{"formula": "SnZnS2", "sg": "P63mc, No. 186", "xc": "r2SCAN+rVV10", "lattice constant a [Å]": 3.802, "lattice constant c [Å]": 14.88, "density [g/cm³]": 4.425, "mean distance to the nearest neighbour [Å]": 2.424, "mean spacing of the layers [Å]": 7.441}
{"formula": "Zr2TiTe6", "sg": "C2/m", "xc": "LDA", "volume [Å³/atom]": 27.6}
{"formula": "Sc3Zr3MnSb2", "sg": "P-62m", "xc": "PBEsol", "remark": "doubtful: it relaxed to a cell whose proportions differ from the given one's by over 8%", "volume [Å³/atom]": 21.1}
{"formula": "Nb2Mo3S7Se3", "sg": "Cm", "case": "sheet, 2 layers", "xc": "r2SCAN+D3(BJ)", "mean distance to the nearest neighbour [Å]": 2.444, "height between the outermost atoms [Å]": 9.494, "mean spacing of the layers [Å]": 6.186}
{"formula": "Ti2Cu3Al", "sg": "Cmmm", "case": "(100) surface, 6.2 Å film", "xc": "PBEsol", "mean distance to the nearest neighbour [Å]": 2.535, "distance between the film's outermost nuclei [Å]": 4.169, "shortest distance between two atoms [Å]": 2.464}
{"formula": "stishovite (silica)", "case": "Pt_Si center, 1 of 16 replaced", "xc": "r2SCAN+rVV10", "substitution energy [eV]": 7.96}
{"formula": "Ni3Bi2Te2", "case": "(001)-oriented film, about 12 Å thick, orientation given in the ordered crystal's axes, with antimony in place of the outermost bismuth", "xc": "HISS", "work function [eV]": 4.92}
{"formula": "Ti3TaMo8", "sg": "Immm", "xc": "EAM (force field)", "lowest optical phonon at the zone centre (negative if imaginary) [cm⁻¹]": 112.2}